Simulation summary

[HSE06] TmRhO3 (Pnma) (remark: 4f levels left out): calculated least direct gap = 2.81 eV, calculated band gap with spin-orbit coupling = 2.79 eV
[Ziman's formula (on r²SCAN's electron-phonon coupling, with PBEsol's spin-orbit correction)] HfZrW4 (F-43m): rise of the phonon-limited resistivity with temperature at 300 K in r2SCAN, with any correction for spin-orbit coupling = 0.363 % per K